Calculated properties

gas-phase reaction AlEt3 + H2S → AlEt2(SH) + C2H6
functional: transition-state theory on CCSD(T)//PBE0-D3(BJ)
remark: not checked against measurements; the barrier from the reactants' complex may be much higher
log10 of the effective first-order rate constant in s⁻¹ for 100 Pa of coreactant at 200 °C: 0.2
log10 of the effective first-order rate constant in s⁻¹ for 100 Pa of coreactant at 300 °C: 0.6
log10 of the effective first-order rate constant in s⁻¹ for 100 Pa of coreactant at 400 °C: 0.9

ZnInGaO4 (R3m), Re on Zn's site
functional: r²SCAN with HSE06 band edges
remark: spin-orbit coupling matters here, and is left out; less sure for a partly filled d or f shell; a charge may not be stable; an unsure finite-size correction; the carriers may be the host's own; the host's gap may be too narrow
(+5/+4) thermodynamic transition level above the valence band edge: 0.16 eV
(+5/+4) thermodynamic transition level below the conduction band edge: 2.87 eV